Formula, System, Theory, Remark, Result
amorphous SiO2 with 4.1 OH per nm², "TiI4 adsorbed, 1.45 nm² cell", transition-state theory on r²SCAN+rVV10, not checked against measurements; one patch of a glass that a learned potential made; the slab has a lower form, "activation energy for molecular desorption from the Arrhenius equation at 250 °C 0.70 eV; log₁₀ of the Arrhenius prefactor for desorption of the intact molecule, in s⁻¹, at 250 °C 18.3; log10(k_des/s⁻¹) for molecular desorption at 150 °C 10.0; log10(k_des/s⁻¹) for molecular desorption at 250 °C 11.6; log10(k_des/s⁻¹) for molecular desorption at 350 °C 12.6"
clean Co(0001), "bis(cyclopentadienyl)dihydridomolybdenum adsorbed, 0.84 nm² surface unit cell", transition-state theory on rev-vdW-DF2//r²SCAN+rVV10, this method missed its lab check on desorption; crowded by its periodic images; the adsorbed molecule has a nearly broken bond, activation energy for molecular desorption from the Arrhenius equation at 250 °C 2.15 eV; log10(k_des/s⁻¹) for molecular desorption at 150 °C -7.8; log10(k_des/s⁻¹) for molecular desorption at 250 °C -2.9; log10(k_des/s⁻¹) for molecular desorption at 350 °C 0.4; log10(k_des/s⁻¹) for molecular desorption at 450 °C 2.8
clean Ru(0001), "bis(cyclopentadienyl)ruthenium adsorbed on a full inhibitor layer of (dimethylamino)trimethylsilane (bound by SiMe3(NMe2) → SiC5H14N* + ½ H2; 1.9 per nm²), 1.57 nm² surface unit cell", transition-state theory on optB88-vdW//r²SCAN+rVV10, not checked against measurements; with estimated vibrations, activation energy for molecular desorption from the Arrhenius equation at 250 °C 0.55 eV; log10(k_des/s⁻¹) for molecular desorption at 150 °C 9.7; log10(k_des/s⁻¹) for molecular desorption at 250 °C 11.0; log10(k_des/s⁻¹) for molecular desorption at 350 °C 11.8
bare Mo(110), "tricarbonyl(trimethylenemethane)ruthenium adsorbed on a full inhibitor layer of 3-hexyne (bound by hexyne → C6H9* + ½ H2; 3.3 per nm²), less one molecule per cell,, 1.54 nm² cell", transition-state theory on optB88-vdW//r²SCAN+rVV10, not checked against measurements; with estimated vibrations, activation energy for molecular desorption from the Arrhenius equation at 250 °C 1.48 eV; log10(k_des/s⁻¹) for molecular desorption at 150 °C 2.4; log10(k_des/s⁻¹) for molecular desorption at 250 °C 5.8; log10(k_des/s⁻¹) for molecular desorption at 350 °C 8.0